| formula | experiment | functional | elastic constant C33 [GPa] | elastic constant C44 [GPa] | elastic constant C66 [GPa] |
|---|---|---|---|---|---|
| rock-salt ytterbium arsenide | C44 = 47 GPa (NaCl structure, single crystal, Brillouin scattering) | revPBE | 130 | 15.3 | 15.3 |